First-principles data

compound  system  theory  remark  Al 2p3/2 BE shift from the substrate signal [eV]  initial-state contribution to the substrate-referenced aluminum 2p3/2 binding-energy shift [eV]  final-state term of ΔEB(Al 2p3/2) relative to the substrate peak [eV]
amorphous Al₂O₃ bearing 7.2 fluorine atoms per square nanometer  surface Al atom (bonded to F and 4 O, and to N of the adsorbate; 1.7 Å below the adsorbate-free surface's top heavy atom) beside intact adsorbed NH3, surface concentration Γ = 0.90 nm⁻²  r2SCAN ΔSCF on r2SCAN+rVV10 geometries  its lab check passed, but had no case like this; one small patch, and a learned potential made the glass; the surface is metastable, as it has a lower form; a bond of the surface opens  0.55  0.36  0.19